First-principles data

wurtzite GaN [P6₃mc], (Si_Ga–Li_Ga) defect complex, q = -1, point group Cs / PBEsol at r2SCAN's lattice (remark: further local modes may be missing) / length of the shortest Si–N bond at the defect center: 1.730 Å
heavily tungsten-doped SnO₂ (P42/mnm) with 2.08% tin-site substitution (5.7×10²⁰ cm⁻³), periodic array of neutral dopants, at the undoped r2SCAN lattice, site symmetry mmm / r2SCAN (remark: not checked against measurements) / average first-shell distance around tungsten: 1.980 Å / shortest nearest-neighbour bond length at the tungsten atom: 1.953 Å / longest bond length around W: 1.994 Å / displacement of the W atom from its ideal lattice site: 0.00 Å / magnetic moment per impurity atom: 1 μB / mean nearest-neighbour distance at the substitution site in the pristine host: 2.064 Å
CH₃/Ru(0001) / detailed balance with unit sticking on RPBE//rev-vdW-DF2 (remark: the same calculation in rev-vdW-DF2 missed its lab check on binding energies) / base-10 logarithm of the desorption rate constant in s⁻¹ at 200 °C: -1.7 / base-10 logarithm of the desorption rate constant in s⁻¹ at 300 °C: 1.5 / base-10 logarithm of the desorption rate constant in s⁻¹ at 400 °C: 3.7
CoSi2 [Fm-3m], interstitial Co, in an open site, not as a dumbbell, lowest such form found / PBEsol + dilute-defect thermodynamics (remark: not checked against measurements) / Arrhenius formation energy at 300 °C at exact stoichiometry: 0.59 eV / apparent activation energy of defect formation at 300 °C for a 0.2 at.% Co excess: 0.00 eV / apparent activation energy of defect formation at 300 °C for a 0.2 at.% Si excess: 0.93 eV
gas-phase reaction Y(NEtMe)3 + H2O → Y(NEtMe)2(OH) + HNEtMe / ωB97M(2)//ωB97M-V (remark: not checked against measurements; the saddle lies below the separated products; the reactants first form a complex; the barrier from the reactants' complex may be much higher) / one-step barrier height in enthalpy at 298 K with respect to the free reactants: -88.7 kJ/mol
MoCl adsorbed on Mo(321) / rev-vdW-DF2 (remark: this method missed its lab check; some starts fell apart, so it may be short-lived) / formation energy, ΔE_form, using solid Mo, HCl gas and H₂ gas as references: -1.83 eV
wurtzite-structure AlN with 16.7% of its cation sites occupied by B, (0001) film, ε_xx = ε_yy = -3%, single SQS cell (Al₄₀B₈N₄₈), single ferroelectric domain / r2SCAN+rVV10 (remark: linear only in small strains) / C33 at fixed internal atomic coordinates: 566 GPa
amorphous Si₃N₄ with 4.3 NH₂ and 4.3 NH per 100 Å² of surface, reaction NH2* + Hhfac → hfac* + NH3 (Hhfac = hexafluoroacetylacetone (enol)), in-plane cell area 1.16 nm², pressure of the gas 10 Pa / transition-state theory on optB88-vdW//r2SCAN+rVV10 (remark: r2SCAN+rVV10 missed its lab check on sticking probabilities; a lower path may exist; its edge-sharing tetrahedra may be unusually reactive; one patch of a glass that a learned potential made; the slab has a lower form) / Arrhenius activation energy of the reaction from the adsorbed state at 250 °C: 0.79 eV / log10 of the forward rate constant from the adsorbed state (s⁻¹) at 250 °C: 5.2 / log10 of the reverse rate constant in s⁻¹ at 250 °C: 4.5 / log10 of the probability of reaction per gas-surface collision at 250 °C: -4.6
non-crystalline Al₂O₃ layer over a non-crystalline InGaZn₄O₇ underlayer, O atom (bonded to 1 Al at 1.78 Å, 1 Ga at 1.84 Å and 1 Zn at 2.03 Å; 3.4 Å from the defect's centre; 1.2 Å into the amorphous InGaZn4O7 from the interface) at an O vacancy with added NH (charge 0; at the interface) in a stack / r2SCAN ΔSCF on HSE06 geometries (remark: atoms' shifts narrowly missed their lab check; one small model of the interface; includes a wider rearrangement of the stack; atoms move off their sites) / E_B(O 1s, with defect) − E_B(O 1s, same atom without defect): -1.27 eV
intact O₂ molecule in the interstitial space of amorphous In–Ga–Zn oxide (In/Ga/Zn = 1/3/6), cavity-adjacent position occupied in the 0 charge state by spin-triplet O₂, both O atoms uncoordinated by metal, ε_F at the CBM, chemical potential taken from O₂ gas / DD-PBE0 (remark: a learned potential made the glass; not checked against measurements, and a related check on crystals missed; without dispersion; one site in one model) / formation energy of the defect in the 0 charge state: 0.99 eV
hydroxylated monoclinic ZrO2(-111), with 4.5 bridging OH per nm², surface O atom (bonded to H and 2 Zr; 0.3 Å below the surface's top heavy atom; one of 3 alike) / r2SCAN ΔSCF on r2SCAN+rVV10 geometries (remark: its lab check passed, but had no case like this) / O 1s binding energy (referenced to the vacuum level, calibrated to one measured line): 536.22 eV / O 1s binding energy shift relative to the substrate peak: 1.56 eV / initial-state contribution to the substrate-referenced oxygen 1s binding-energy shift: 0.45 eV / final-state component of the O 1s CLS (referenced to the substrate line): 1.11 eV
the gas-phase reaction AlH2Cp → AlH + CpH / rev-vdW-DF2//PBE0-D3(BJ) (remark: the same calculation in ωB97M-V missed its lab check) / heat of reaction, ΔH, at 298 K: 189.1 kJ/mol
H/1H-WS₂ (one H atom, free-standing monolayer, one top-side V_S), where it lands from above / RPBE-D3(0) on r2SCAN+rVV10 geometries / net spin magnetisation: 1 μB
Zr₂Al₂O₇ glass, reaction Al-O + NH3 → Al-NH2 + H-O of one molecule with one Al-O bond, at one 1.96 Å bond picked as typical, with the attacked Al bonded to 5 O, and the leaving O to 1 Al and 2 Zr at angles of 102° and 139° to the bond, before the molecule comes / r2SCAN+rVV10 (remark: a learned potential made the glass) / net atomic charge on the attacked Al (Bader): 2.51 e / atoms-in-molecules (AIM) net charge of the leaving oxygen: -1.38 e
Σ31 (651)[-111] symmetric tilt grain boundary in fcc Ir / PBEsol (remark: not checked against measurements) / work of separation into two free surfaces: 4.82 J/m2
amorphous indium gallium oxide with an atomic In:Ga ratio of 1:5, In atom (bonded to 5 O; 3.03 Å from the defect) at an O vacancy (charge +2; the missing O was bonded to 3 Ga; nearest metals Ga at 2.0 Å, Ga at 2.1 Å, Ga at 2.5 Å, In at 3.0 Å and Ga at 3.3 Å) / LAK on r2SCAN geometries (remark: such values missed their lab check, which had only other elements; a learned potential made the glass; the sign means little, as η is near 1) / nuclear quadrupole interaction constant C_Q(¹¹⁵In): 189 MHz
surface dissociation step C₂H₄(ad) → 2 CH₂(ad) on copper(111) / harmonic transition-state theory on rev-vdW-DF2 (remark: this method missed its lab check on barriers; the saddle has no imaginary mode on a rigid slab) / log10(k_f/s⁻¹) at 200 °C: -5.2 / log10(k_f/s⁻¹) at 300 °C: -2.1 / log10(k_f/s⁻¹) at 400 °C: 0.1 / log10(k_rev/s⁻¹) at 300 °C, per site at unit coverages: 11.4 / log10 of the reactive sticking coefficient at 300 °C: -14.3
the gas-phase dissociative ionization e⁻ + AlH(NMe2) → Al(NMe2)⁺ + H + 2 e⁻ / r2SCAN-D4//ωB97X-D3(BJ) (remark: not checked against measurements) / 0 K thermochemical limit for the reaction: 9.70 eV
LuCuSn [P63/mmc], r2SCAN structure / LAK / ballistic conductance per unit area across the (0001) plane: 0.222 ×10¹⁵ S/m² / ballistic conductance per unit area across the (101̄0) plane: 0.336 ×10¹⁵ S/m² / ballistic conductance per unit area across the (112̄0) plane: 0.344 ×10¹⁵ S/m² / ballistic conductance per unit area across the (101̄1) plane: 0.331 ×10¹⁵ S/m²
InGaZnO₄ in the amorphous phase, O atom (bonded to 1 In, 2 Ga and 1 Zn; 3.80 Å from the defect) at interstitial H (charge +1; as a hydroxyl; nearest metals Zn at 2.2 Å, In at 2.5 Å, In at 2.6 Å, Ga at 2.6 Å and In at 2.7 Å) / r2SCAN (remark: not checked against measurements; a learned potential made the glass; without the cell's charged background, about 0.2 eV higher per unit of positive charge; with the core hole its sign may differ) / initial-state oxygen 1s core-electron binding energy minus its mean value in the film without defects: 0.19 eV / initial-state O 1s core-level binding energy shift relative to the same atom in the defect-free structure: 0.05 eV
oxygen vacancy in 1:1:4 amorphous In-Ga-Zn oxide (In:Ga:Zn cation ratio), averaged over O sites with 2 Ga + 1 Zn neighbours / r2SCAN (remark: a learned potential made the glass; not checked against measurements) / energy offset from the mean O site, q = +2: 0.10 eV
bixbyite Y₂O₃, Alᵢ / r2SCAN / Q_Bader(Al), q = +3: 2.54 e
VSi2 [P6222], (20-21) surface, outer planes as cut: VSi2/Si/VSi/VSi2 at depths of 0.0/0.6/0.7/1.3 Å / r2SCAN+rVV10//rev-vdW-DF2 (remark: not checked against measurements) / surface formation energy: 2.6 J/m2
benzene adsorbed on Si(100)-(2×1), with one H on each dimer atom, not dissociated, surface concentration 0.85E14 cm-2 / rev-vdW-DF2//r2SCAN+rVV10 (remark: not checked against measurements) / E_ads (negative for stable adsorption): -0.27 eV